Simulation summary

1. monoclinic HfO2(010) between TiN(001) electrodes, Hf atom (bonded to 5 O at 2.00 to 2.13 Å and 2 N at 2.19 to 2.62 Å; bonded to the added N; 2.7 Å into the monoclinic HfO2(010) from the electrode's outer plane) at interstitial N (2.1 Å into the monoclinic HfO2(010) from the electrode's outer plane) in a stack: LAK ΔSCF on r²SCAN geometries (remark: atoms' shifts narrowly missed their lab check; one small model of the interface; the stack has a lower, rebuilt form; includes a wider rearrangement of the stack; atoms move off their sites; a final state screened by an electron from the metal, up to 1 eV under the poorly screened one; the oxide's binding energies are probably too high) Hf 4f binding-energy shift from gaseous HfF4 (Fermi-level reference for the solid, vacuum-level reference for the gas) -8.75 eV